Calculated properties

## an SnS-type monolayer of SnSiSeTe (Si and Se above, Sn and Te below), relaxed from a polar start
PBEsol results
remark: not checked against measurements; another form is lower than the polar one
armchair-direction cell parameter: 4.629 Å
lattice constant along the zigzag (ZZ) axis: 4.072 Å
thickness d (outermost atomic plane to outermost atomic plane): 2.72 Å
polar cation displacement along the armchair direction: 0.444 Å
voltage of the top-side vacuum with respect to the bottom-side vacuum: -0.657 V

## single layer of SnS-type SnTe, with +2% strain applied along zigzag at constant armchair lattice parameter, initialized polar and then relaxed
r²SCAN results
remark: not checked against measurements
armchair-direction cell parameter: 4.689 Å
lattice constant along the zigzag (ZZ) axis: 4.595 Å
thickness d (outermost atomic plane to outermost atomic plane): 2.97 Å
polar cation displacement along the armchair direction: 0.315 Å
2D in-plane polarization P_in: 266 pC/m
mean effective charge of a metal cation over its polar off-centre shift: 5.7 e